{"compound": "HfTiN2", "space_group": "R-3m", "method": "r2SCAN+rVV10, Reuss's bound at 300 K", "r2SCAN Reuss-averaged bulk modulus at 300 K [GPa]": 268.8}